- gas-phase proton-transfer reaction BCl3 + CH3OH → BCl2OCH3 + HCl: PBE0-D3(BJ)//ωB97X-D3(BJ) enthalpy of reaction at 298 K -63.2 kJ/mol
- gas-phase reaction HfCl3(OiPr) → HfHCl3 + Me2CO: ωB97M-V//PBE0-D3(BJ) (remark: not checked against measurements) reaction enthalpy at 298 K 251.2 kJ/mol, ΔrG (298 K, 1 bar) 203 kJ/mol, ΔrG (500 K, 1 bar) 168 kJ/mol, ΔrG (700 K, 1 bar) 134 kJ/mol